aragonite CaCO3 in Pnma / B3LYP (remark: of the electrons alone, at long wavelengths) / refractive index 1.62 / birefringence 0.148 [observed: refractive index 1.633 (aragonite, single crystal, at 589 nm, mean of principal indices), size of the birefringence 0.155 (aragonite, at 589 nm, gamma minus alpha)]
CuB₂O₄ in I-42d / RPBE / spin moment of Cu 0.64 μB